LDA run on ordered Cd0.5Zn0.5Te0.25Se0.75 (space group Fmm2) finished: lowest optical phonon at the zone centre (negative if imaginary) = 50.39 cm⁻¹
r2SCAN run on intermetallic AuScZn2 (space group Fm-3m) finished: lowest optical phonon at the zone centre (negative if imaginary) = 112.3 cm⁻¹
PBEsol run on tin cadmium oxide SnCdO2, freestanding sheet finished: lowest optical phonon at the zone centre (negative if imaginary) = 112.4 cm⁻¹
LDA run on PbHgTe2 (space group R-3m) finished: lowest optical phonon at the zone centre (negative if imaginary) = 67.40 cm⁻¹
PBEsol run on ordered Sn0.5Ge0.5Te (space group P4/mmm), (100)-plane biaxial strain: -1% finished: lowest optical phonon at the zone centre (negative if imaginary) = -83.15 cm⁻¹
PBEsol run on Hg2STe (space group P3m1), +1% biaxial strain in the (0001) plane, other dimensions held finished: lowest optical phonon at the zone centre (negative if imaginary) = 18.62 cm⁻¹
PBEsol+D3(BJ) run on CuPt-ordered Ga2PAs (space group R3m) finished: lowest optical phonon at the zone centre (negative if imaginary) = 63.24 cm⁻¹
rev-vdW-DF2 run on WSeTe (space group P63mc) finished: lowest optical phonon at the zone centre (negative if imaginary) = 13.38 cm⁻¹